Relaxed structures from a DFT study of these cases:
- perovskite CaTiO3 with 4 La for Ca and 4 Sc for Ti in 8 formula units; one quasi-random cell, stress-free
- perovskite LaScO3; stress-free

They can include metastable forms, forms that only their symmetry keeps from distorting, and reference structures, such as a clean host or a free molecule. Many lattices were held, and may come from another functional. Learned potentials proposed many of the starting structures, and made any amorphous part.

A crystal, started in the perovskite structure (4 Ca, 4 La, 24 O, 4 Sc and 4 Ti atoms), loosely relaxed in PBEsol with the lattice free:
40
Lattice="7.857 -0.0144 -0.0115 -0.0144 7.8786 0.0577 -0.0114 0.0577 7.8372" pbc="T T T"
O 5.536 1.684 0.072
Ca -0.004 4.228 0.114
Ca 0.034 0.165 0.191
O 7.83 2.315 1.578
O 2.319 3.881 1.719
O 5.473 3.893 1.661
O 3.903 6.378 1.686
Ti 2.016 1.937 1.937
Ti 6.029 1.996 1.923
Sc 5.914 5.999 1.945
Sc 1.928 5.982 1.954
O 1.52 0.132 2.206
O -0.005 5.446 2.159
O 6.248 0.158 2.307
O 3.837 1.711 2.319
La 3.946 3.862 3.746
O 6.155 2.413 3.843
Ca 3.977 7.71 3.79
O 1.64 2.301 3.94
O 5.554 5.55 3.91
Ca 0.017 0.299 4.004
La 7.841 4.129 4.048
O 2.296 5.609 3.983
O 0.086 6.239 5.367
O 2.357 0.045 5.53
O 5.413 0.083 5.494
O 3.82 2.44 5.723
Ti 1.926 6.124 5.842
Sc 5.927 2.007 5.871
Ti 1.874 2.1 5.858
Sc 5.921 6.014 5.876
O 0.081 1.523 6.065
O 1.554 3.932 6.168
O 6.272 4.002 6.246
O 3.829 5.695 6.28
La 3.94 7.843 7.638
La 3.911 3.86 7.737
O 1.596 6.313 7.737
O 2.234 1.756 7.843
O 6.223 6.466 7.829

A crystal, started in the perovskite structure (4 Ca, 4 La, 24 O, 4 Sc and 4 Ti atoms), relaxed in PBEsol with the lattice free:
40
Lattice="7.8581 -0.0759 -0.0038 -0.0759 7.859 -0.0026 -0.0039 -0.0026 7.8389" pbc="T T T"
O 1.599 1.717 0.028
La 3.964 3.724 0.011
O 5.288 5.594 -0.005
O 6.005 2.41 0.082
O 6.219 0.047 1.508
O -0.054 5.472 1.528
O 3.908 1.611 1.686
O 2.273 3.8 1.742
Ti 1.834 1.896 1.905
Sc 1.862 5.891 1.946
Ti 5.84 1.855 1.968
Sc 5.875 5.878 1.964
O 1.608 0.057 2.27
O -0.015 2.272 2.253
O 5.54 3.805 2.373
O 3.859 6.2 2.372
O 5.688 1.442 3.839
Ca 3.7 0.101 3.879
Ca 7.737 0.163 3.896
O 2.258 2.117 3.947
La 7.604 3.98 3.917
La 3.728 4.096 3.919
O 6.418 6.107 3.915
O 1.633 5.466 3.99
O 5.523 3.869 5.46
O 3.772 6.189 5.484
O 0.048 2.275 5.585
O 1.5 7.819 5.598
Ti 1.914 1.972 5.827
Sc 5.877 1.868 5.883
Sc 5.865 5.882 5.862
Ti 1.838 5.986 5.854
O 2.265 3.825 6.123
O 3.811 1.593 6.195
O 0.038 5.485 6.242
O 6.208 -0.048 6.385
Ca 0.105 3.778 7.836
O 2.206 6.186 7.754
Ca 0.057 7.627 7.825
La 4.04 7.691 7.83

A crystal, started in the perovskite structure (4 Ca, 4 La, 24 O, 4 Sc and 4 Ti atoms), relaxed in r2SCAN+rVV10 with the lattice free:
40
Lattice="7.876 -0.0646 -0.0027 -0.0646 7.8755 -0.0015 -0.0027 -0.0015 7.8592" pbc="T T T"
O 1.625 1.714 0.024
Ca 0.112 3.786 0.004
La 3.972 3.765 0.012
O 5.324 5.622 -0.003
O 6.006 2.41 0.083
O 6.229 0.06 1.522
O -0.046 5.501 1.528
O 3.905 1.626 1.714
O 2.258 3.812 1.747
Ti 1.86 1.895 1.913
Ti 5.879 1.871 1.972
Sc 1.874 5.907 1.955
Sc 5.899 5.902 1.973
O -0.019 2.276 2.234
O 1.605 0.061 2.263
O 5.562 3.821 2.369
O 3.876 6.215 2.372
O 5.71 1.468 3.847
Ca 3.719 0.106 3.896
Ca 7.761 0.165 3.918
La 7.648 3.99 3.926
La 3.753 4.09 3.931
O 6.437 6.13 3.927
O 2.23 2.123 3.954
O 1.645 5.499 4.004
O 5.548 3.887 5.486
O 3.791 6.202 5.505
O 0.052 2.279 5.619
O 1.52 7.837 5.626
Sc 5.896 1.882 5.899
Ti 1.915 1.969 5.854
Sc 5.892 5.905 5.878
Ti 1.853 5.993 5.874
O 2.261 3.837 6.136
O 3.82 1.604 6.173
O 0.052 5.509 6.265
O 6.229 -0.037 6.388
O 2.231 6.187 7.776
Ca 0.068 7.639 7.851
La 4.05 7.728 7.851

A crystal, started in the perovskite structure (4 Ca, 4 La, 24 O, 4 Sc and 4 Ti atoms), relaxed in LDA with the lattice free:
40
Lattice="7.7862 -0.071 -0.0027 -0.071 7.7815 -0.0006 -0.0027 -0.0006 7.761" pbc="T T T"
O 1.594 1.697 0.009
Ca 0.117 3.727 0.009
La 3.921 3.705 0.009
O 5.244 5.55 -0.001
Ca 0.075 7.534 0
O 5.937 2.389 0.077
O 6.162 0.05 1.486
O 7.734 5.348 1.497
O 3.85 1.605 1.678
O 2.232 3.77 1.72
Ti 5.821 1.85 1.946
Ti 1.855 1.874 1.913
Sc 1.848 5.836 1.932
Sc 5.826 5.829 1.951
O 1.566 0.052 2.234
O 7.756 2.182 2.207
O 5.489 3.776 2.348
O 3.827 6.151 2.356
O 5.629 1.43 3.801
Ca 3.666 0.106 3.857
Ca 7.672 0.175 3.871
O 2.209 2.091 3.888
La 7.549 3.943 3.877
La 3.695 4.04 3.886
O 6.381 6.063 3.879
O 1.626 5.424 3.952
O 5.478 3.84 5.407
O 3.75 6.135 5.434
O 0.042 2.255 5.524
O 1.494 7.748 5.548
Ti 1.882 1.924 5.803
Sc 5.825 1.856 5.821
Sc 5.822 5.833 5.806
Ti 1.831 5.902 5.806
O 3.777 1.585 6.098
O 2.235 3.802 6.053
O 0.042 5.431 6.197
O 6.17 -0.039 6.329
O 2.204 6.116 7.683
La 4.011 7.63 7.755
